Calculated properties

r2SCAN predicts that MgAuScS3 (P3m1, #156) has a net spin moment of 0.0 μB/atom.
r2SCAN predicts that YPt (Cmcm) has a net spin moment of 0.0 μB/atom.
PBEsol gives BaMg3Cd2 (P6/mmm, #191) a net spin moment of 0.0 μB/atom.
r2SCAN gives RaAgAu (Pmmm, #47) a net spin moment of 0.0 μB/atom.
r2SCAN gives K2CdSnS4 (C2, #5) a net spin moment of 0.0 μB/atom.
r2SCAN gives NiPS (P213) (remark: the magnetic order is undecided) a net spin moment of 0.2 μB/atom.
r2SCAN+rVV10 gives Mg(ClO2)2 (P21/c, #14) a net spin moment of 0.0 μB/atom.
r2SCAN+rVV10 predicts that BaIrIn2 (Cmcm, #63) has a net spin moment of 0.0 μB/atom.
rev-vdW-DF2 gives Ca2CuO3 (Immm) a net spin moment of 0.0 μB/atom.
r2SCAN gives Li2GeWO6 (C2, #5) a net spin moment of 0.0 μB/atom.
r2SCAN gives TcMn2B4 (Immm, #71) a net spin moment of 0.0 μB/atom.
r2SCAN predicts that HfGeH (Cmcm, #63) has a net spin moment of 0.0 μB/atom.
r2SCAN+rVV10 gives AuBiPo2 (R-3m, #166) a net spin moment of 0.0 μB/atom.
r2SCAN gives Sr2Be5P7 (P-4m2) a net spin moment of 0.0 μB/atom.
PBEsol predicts that Th2IrGe2 (C2/m) has a net spin moment of 0.0 μB/atom.
LDA predicts that Th2SnON (I-4m2, #119) has a net spin moment of 0.0 μB/atom.